PET-OMat-S (machine-learned potential) gives monoclinic Ca2Ir2InSn3 (010) (Cm, #8) (10.8 Å film) a surface energy σ of 1.0 J/m2.
r2SCAN meta-GGA gives In5PAs2Sb2 (Imm2) a cell parameter a of 4.417 angstrom, a b-axis lattice constant of 22.06 angstrom, a lattice constant c of 6.245 angstrom, a D_calc of 5.449 g/cm³, an average nearest-neighbor distance of 2.651 angstrom and a smallest interatomic separation of 2.573 angstrom.
r2SCAN meta-GGA gives AuAgF6 (P312) a cell parameter a of 5.134 angstrom and a lattice constant c of 5.143 angstrom.
r²SCAN+SOC gives a Cr atom occupying a Mo lattice site (Cr_Mo) (next to 2 Mo, 4 Nb and 2 Ti) in tetragonal TiNb2Mo5 (I4/mmm, #139) (10% Cr) (remark: doubtful: the k-mesh, or the interpolation on it, may be too coarse) a DOS near E_F (about ±0.4 eV) of 0.810 states/eV per atom.
DFT (PBEsol) gives a Cd atom occupying an Ag lattice site (Cd_Ag) in tetragonal PtPd9Ag2 (P4/mmm, #123) (1 in 4) an energy of substitution of -1.0 eV.
HSE06 hybrid DFT predicts that a neutral Ru vacancy in RuCuCo2Al4 (I4/mmm) (32-atom cell) has a DOS near E_F (about ±0.4 eV) of 0.185 states/eV per atom.
HSE06 hybrid DFT gives tetragonal VWO5 (P4/n, #85) a calculated electronic band gap of 2.7 eV.
HSE06 hybrid DFT gives As substituting for N (site 3 of 4) in Ga3N2P (Cm) (1 in 12) a calculated max. energy gap near E_F of 1.059 eV and a calculated HOMO-LUMO gap of 1.059 eV.
r2SCAN meta-GGA predicts that a neutral Ga vacancy (next to 1 Ga and 3 S) in a sheet of Ga2TeS (48-atom cell) has a geometric thickness (center to center of the outermost atoms) of 4.790 angstrom, an average outward displacement of the defect's nearest neighbors of 0.298 angstrom and a maximum atomic displacement in the host lattice of 0.710 angstrom.
PBEsol+DMFT gives K2FeO6I (Fm-3m) (remark: not the ground state) a maximum dynamically screened moment of a d shell in the paramagnetic state of 4.664 μ_B and a highest instantaneous on-site magnetic moment of the d electrons of 4.698 μ_B.
DFT-LDA predicts that a Zr atom occupying a La lattice site (Zr_La) (9-fold site) in tetragonal ordered La4As2.5P0.5 (I-4, #82) (1 in 16) (remark: doubtful: it includes the strain energy of another functional's geometry) has an energy of substitution of 1.0 eV.
DFT (PBEsol) gives tetragonal Pd9CuBi2 (P4/mmm, #123) a DOS near E_F (about ±0.4 eV) of 0.677 states/eV per atom.
HSE06 hybrid DFT predicts that tetragonal Mn3Ni2 (110) (P4/mmm, #123) (7.8 Å film) has a net spin moment of 2.9 μ_B/atom.
rev-vdW-DF2 predicts that ZrTiTe4 (C2/m) has a DOS near E_F (about ±0.4 eV) of 0.455 states/eV per atom.
HSE06 hybrid DFT predicts that neutral antisite Ir on the Ag sublattice (Ir_Ag) in rhombohedral Sc4Ir3Ag (R-3m, #166) (32-atom cell) has a DOS near E_F (about ±0.4 eV) of 0.362 states/eV per atom.
rVV10 gives a Sb atom occupying a Se lattice site (Sb_Se) (site 3 of 7) in trigonal Ta2W2SSe7 (P3m1, #156) (1 in 21) a DOS near E_F (about ±0.4 eV) of 0.527 states/eV per atom.
SOGGA gives Y substituting for Sc in Sc3IrO6 (R-3) (1 in 12) (remark: doubtful: it includes the strain energy of another functional's geometry) an energy of substitution of 0.0 eV.
DFT (PBEsol) predicts that a neutral Fe-on-Ga antisite in MnRuFeGa (R3m) (32-atom cell) (remark: doubtful) has a DOS near E_F (about ±0.4 eV) of 0.700 states/eV per atom, an electron spin polarization in an energy window around E_F of 0.59 %, a net spin magnetisation per cell of 4.827 μ_B and a maximum site-projected spin moment of 2.720 μ_B.
WC predicts that Re substituting for Al (site 2 of 2) in D022 VAl3 (I4/mmm) (1 in 27) (remark: doubtful: it includes the strain energy of another functional's geometry) has an energy of substitution of 1.5 eV.
rVV10 gives a sheet of Si2Te3 (P-31m) (3 layers) a DOS near E_F (about ±0.2 eV) of 0.361 states/eV per atom.
DFT (PBEsol) gives monoclinic In4Ga2SbP5 (C2/m, #12) an atomic volume of 20 Å³/atom.
DFT-LDA predicts that monoclinic Na2CN2 (C2/m, #12) has a calculated electronic band gap of 2.7 eV.
HSE06 hybrid DFT predicts that the neutral F interstitial (F_i) in rhombohedral Cr3GaHfSe8 (R3m, #160) (26-atom cell, from the pure elements) (remark: doubtful: it includes the strain energy of another functional's geometry) has a defect formation energy of -1.0 eV.
r²SCAN+D3(BJ)+SOC gives a two-dimensional crystal of triclinic HgTeCl (P-1, #2) (2 layers) a cleavage energy E_cl of 0.4 J/m2.